{"formula": "IrIn₆", "sg": "P4/mmm", "case": "biaxially strained by -3% in the (110) plane", "xc": "r²SCAN", "ε⊥ (normal to the (110) plane) [%]": 3.877}
{"formula": "SrMgZnGa₂", "sg": "I4̄m2", "case": "biaxially strained by +0.75% in the (110) plane", "xc": "r²SCAN", "ε⊥ (normal to the (110) plane) [%]": -0.446}
{"formula": "rutile germanium oxide", "case": "biaxially strained by -0.75% in the (110) plane", "xc": "r²SCAN", "ε⊥ (normal to the (110) plane) [%]": 0.255}
{"formula": "Cs2GeCl5I", "sg": "I4mm", "case": "+0.75% biaxial strain in the (110) plane", "xc": "r²SCAN", "ε⊥ (normal to the (110) plane) [%]": -0.623}
{"formula": "MgRh₂NiC", "sg": "P4/mmm", "case": "biaxially strained by -0.8% in the (110) plane", "xc": "r²SCAN", "ε⊥ (normal to the (110) plane) [%]": 0.662}
{"formula": "LaPdZnGe₂", "sg": "I4̄m2", "case": "biaxially strained by -1% in the (110) plane", "xc": "r²SCAN", "ε⊥ (normal to the (110) plane) [%]": 0.958}
{"formula": "CuGa₃As₂Te₂", "sg": "P4̄m2", "case": "biaxially strained by +1% in the (110) plane", "xc": "r²SCAN", "ε⊥ (normal to the (110) plane) [%]": -0.966}
{"formula": "YAg₂Zn₂", "sg": "I4/mmm", "case": "biaxially strained by -2.4% in the (110) plane", "xc": "r²SCAN", "ε⊥ (normal to the (110) plane) [%]": 2.226}